First-principles data

monoclinic CuAuAs₂Te₂ (Cc) | r²SCAN | calculated density 7.31 g/cm³ | decomposition energy ΔEd (compound minus competing phases) 39 meV atom⁻¹ | E_coh 2.96 eV per atom